Compound, System, Method, Remark, Shortest bond length O-Hf [Å], Longest bond length O-Hf [Å], Bond length O-Ta (to the adsorbate) [Å]
bare monoclinic HfO2(-111), "surface O atom (bonded to 2 Hf, and to Ta of the adsorbate; 0.2 Å above the adsorbate-free surface's top heavy atom) beside the adsorbed product of the step Ta(NMe2)5 → Ta(NMe2)4* + NMe2*, coverage 0.76 per nm²", r2SCAN+rVV10, the product may have lower forms, 2.23, 2.25, 1.98